Computed values

crystal & symmetry & case & functional & atomic volume [Å3/atom] \\
\hline
Ba2 F6 Pb1 & Immm & +0.8% equibiaxial strain in (010) & r²SCAN & 19.1 \\